Simulation summary

With PBE+rVV10L, we obtain for Si-site Mg (Mg_Si) (site 6 of 8) in tin silicide (SnSi2) [P3m1] (1 out of 32) (remark: doubtful: it includes the strain energy of another functional's geometry) an energy of substitution of 0.88 eV.

Calculations on Sr-site Lu (Lu_Sr) in NiSr2TeO6 [I4/m] (1 out of 6) with DFT (PBEsol) (remark: not the ground state) yield an energy of substitution of -1.00 eV.

With DFT (PBEsol), we obtain for Pd-site Pt (Pt_Pd) in dipalladium silicide (Pd2Si) [I4/mmm] (1-in-16 doping, with +1.5% equibiaxial strain parallel to (001)) an energy of substitution of -0.21 eV.

With LAK, we obtain for Co substituting for Si (site 4 of 5) in SnSi13 [R3] (1 in 26) (remark: doubtful: it includes the strain energy of another functional's geometry) an energy of substitution of 2.39 eV.

With SevenNet-0 (machine-learned potential), we obtain for Mo-site Cr (Cr_Mo) in molybdenum indium selenide (Mo3InSe3) [P63/m] (1 out of 12) an energy of substitution of 0.49 eV.

Calculations on Te-site Sb (Sb_Te) in Mo2SSe2Te [P3m1] (1-in-4 doping, with +1.6% equibiaxial strain parallel to (0001)) with PET-MAD-S 1.6+D3(BJ) (machine-learned potential) yield an energy of substitution of 0.59 eV.

With DFT (PBE), we obtain for B substituting for C (next to 3 Mo and 3 Ti) in TiMo3Al2C2 [P3m1] (1 in 8) (remark: doubtful: it includes the strain energy of another functional's geometry) an energy of substitution of 0.46 eV.

Calculations on Ga-site Zn (Zn_Ga) (site 1 of 2) in gallium aluminum phosphide (Ga2AlP3) [P3m1] (1 out of 8) with DFT (PBEsol) yield an energy of substitution of 1.00 eV.

With DFT (PBE), we obtain for O substituting for N (site 2 of 4) in HfZr5N6 [P2/m] (1 in 12) (remark: doubtful: it includes the strain energy of another functional's geometry) an energy of substitution of -1.31 eV.

With PET-OMat-S (machine-learned potential), we obtain for Cu-site Pd (Pd_Cu) (6-fold site) in Cu2AgNaBa2O4 [P-1] (1 out of 6) an energy of substitution of 0.87 eV.

With SevenNet-l3i5+D3(BJ) (machine-learned potential), we obtain for O-site F (F_O) (next to 6 Zn) in magnesium zinc oxide (MgZn3O4) [R-3m] (1 out of 16) an energy of substitution of 0.46 eV.

With DFT (PBEsol), we obtain for Cu-site Ag (Ag_Cu) in Co-Cu-Al compound CoCuAl [F-43m] (1 out of 8) an energy of substitution of 0.84 eV.

Calculations on Ir-site Pt (Pt_Ir) (site 1 of 2) in hafnium titanium iridium silicide (HfTiIr2Si4) [Pm] (1 out of 8) with r2SCAN meta-GGA (remark: doubtful: it includes the strain energy of another functional's geometry) yield an energy of substitution of -0.03 eV.

With rev-vdW-DF2, we obtain for Al-site In (In_Al) in copper aluminum selenide (CuAlSe2) [Amm2] (1 out of 9) an energy of substitution of 0.57 eV.

Calculations on Ni-site Zn (Zn_Ni) in Pt-Ni-Al compound Pt3NiAl4 [R3] (1 out of 4) with DFT (PBEsol) yield an energy of substitution of 0.83 eV.

With SevenNet-0 (machine-learned potential), we obtain for Mg-site Sb (Sb_Mg) in CdMgSSe [P3m1] (1 out of 9) an energy of substitution of 2.69 eV.

Calculations on Br substituting for S (site 2 of 3) in W4S3Se5 [P3m1] (1 in 9) with DFT (PBE) (remark: doubtful: it includes the strain energy of another functional's geometry) yield an energy of substitution of 1.95 eV.

Calculations on In-site Ga (Ga_In) (6-fold site) in Ni-In compound Ni2In3 [P-3m1] (1 out of 18) with DFT (PBE) yield an energy of substitution of -0.35 eV.

With DFT (PBEsol), we obtain for La-site Sc (Sc_La) in potassium lanthanum hafnium oxide (KLaHf2O6) [I-42m] (1 out of 4) an energy of substitution of 0.97 eV.

Calculations on Hf-site Ti (Ti_Hf) (4-fold site) in hafnium germanide (Hf3Ge2) [P4/mbm] (1 out of 18) with MACE-MPA-0 (machine-learned potential) yield an energy of substitution of 0.07 eV.

Calculations on N-site P (P_N) in delta-tungsten mononitride (1 out of 18) with DFT (PBE) (remark: doubtful: it includes the strain energy of another functional's geometry) yield an energy of substitution of 1.05 eV.

Calculations on Sn substituting for Sb in Al5As4Sb [I-4] (1 in 4) with DFT (PBE) yield an energy of substitution of 1.57 eV.

With WC, we obtain for P substituting for Si (next to 4 Si) in SnSi7 [P-43m] (1 in 28) (remark: doubtful: it includes the strain energy of another functional's geometry) an energy of substitution of 0.30 eV.

With PET-MAD-S 1.6 (machine-learned potential), we obtain for Sc-site Hf (Hf_Sc) (site 1 of 2) in yttrium scandium nitride (Y2Sc3N5) [C2/m] (1 out of 9) an energy of substitution of -0.39 eV.

With DFT (PBE), we obtain for Sb substituting for Nb in TaNb2N3 [P-6m2] (1 in 8) an energy of substitution of 5.61 eV.

Calculations on W-site Ta (Ta_W) in W2NbCN2 [P-6m2] (at a (0001) biaxial strain of -2.4% (ordered structure's axes), site fraction 1/8) with DFT (PBEsol) yield an energy of substitution of -1.48 eV.

Calculations on O-site N (N_O) (site 2 of 2) in indium gallium oxide (In3GaO6) [R3] (1 out of 24) with r2SCAN meta-GGA (remark: doubtful: it includes the strain energy of another functional's geometry) yield an energy of substitution of 4.98 eV.

With rev-vdW-DF2, we obtain for Zr-site Ta (Ta_Zr) in zirconium titanium selenide (Zr2TiSe6) [C2/m] (1 out of 6) an energy of substitution of 1.71 eV.

With PBE+D3, we obtain for Al-site Ga (Ga_Al) (4-fold site) in Al2CS [P3m1] (1 out of 18) (remark: doubtful: it includes the strain energy of another functional's geometry) an energy of substitution of 0.86 eV.

Calculations on a substitutional Mo impurity (Mo_W) in wolfram (W) (1 out of 32) with SevenNet-l3i5 (machine-learned potential) yield an energy of substitution of -0.09 eV.

Calculations on W-site Re (Re_W) (site 3 of 4) in W2S3Se [Pmm2] (1 out of 8) with DFT (PBE) (remark: doubtful: it includes the strain energy of another functional's geometry) yield an energy of substitution of 1.84 eV.

Calculations on Zn-site In (In_Zn) (site 1 of 2) in 4H-zinc monosulfide [P63mc] (1 out of 16) with DFT (PBEsol) yield an energy of substitution of 1.97 eV.